{"formula": "bare amorphous InGaZnO4", "case": "Cl atom (bonded to Si, and to Zn of the surface) of intact adsorbed SiH2Cl2, coverage 0.86 per nm²", "xc": "r²SCAN+rVV10", "remark": "one small patch, and a learned potential made the glass; at best metastable, as a reacted form is lower", "bond length Cl-Si [Å]": 2.10, "bond length Cl-Zn (to the surface) [Å]": 2.53, "height above the adsorbate-free surface's top heavy atom [Å]": 0.6}
{"formula": "amorphous SiO2 with 4.1 OH/nm²", "case": "reaction [CHO2]* + Ru(tmm)(CO)3 → [CHO2]Ru(tmm)(CO)2* + CO (Ru(tmm)(CO)3 = tricarbonyl(trimethylenemethane)ruthenium) at a full inhibitor layer of HCOOH (bound by HCOOH + OH* → CHO2* + H2O; 4.1 per nm²), slab cell with a surface area of 1.45 nm²", "xc": "r²SCAN+rVV10", "remark": "not checked against measurements; one patch of a glass that a learned potential made; the slab has a lower form", "reaction energy (from the separated reactants to the adsorbed products) [eV]": 1.01}